Computed values

Compound; Case; Theory; Remark; Change in Gibbs energy on reaction at 25 °C [kJ/mol]
conversion of HF and Zn(OH)(TeH)(H2O)2 to ZnF(OH)(H2O)2 and TeH2 in an aqueous medium; undissociated molecules at 1 mol/L in pure water, no explicit solvent; DLPNO-CCSD(T)/CBS//B3LYP-D4 plus ωB97M-V/SMD solvation; "checked against only a few measurements; the continuum hydrates HF too weakly"; 19.6
conversion of S(O)2(OH)(OOH) and GeH(GeH3)3 to H2SO4 and GeH(GeH3)2(OGeH3) in an aqueous medium; undissociated molecules at 1 mol/L in pure water, no explicit solvent; DLPNO-CCSD(T)/CBS//B3LYP-D4 plus ωB97M-V/SMD solvation; checked against only a few measurements; -360.7
conversion of H2O and Ge(OH)2(GeH3)(OGeH3) to GeH3(OH) and Ge(OH)3(GeH3) in an aqueous medium; undissociated molecules at 1 mol/L in pure water, no explicit solvent; PBE0-D3(BJ)/SMD//B3LYP-D4; checked against only a few measurements; -4.1
conversion of SiHF(SiH3)2 and NH2OH to SiHF(ONH2)(SiH3) and SiH4 in an aqueous medium; undissociated molecules at 1 mol/L in pure water, no explicit solvent; r2SCAN-D4/SMD//B3LYP-D4; checked against only a few measurements; -94.7